binary-encounter-Bethe (BEB) theory on G0W0 levels//ωB97X-D3(BJ) run on gaseous GaH(NH3), name: amminehydridogallium (remark: not checked against measurements) finished: total cross section for ionization by electron impact at 8 eV = 0.284 Å², total cross section for ionization by electron impact at 10 eV = 1.05 Å², total cross section for ionization by electron impact at 12 eV = 1.79 Å², total cross section for ionization by electron impact at 15 eV = 2.88 Å², total cross section for ionization by electron impact at 20 eV = 4.43 Å², total cross section for ionization by electron impact at 30 eV = 6.43 Å²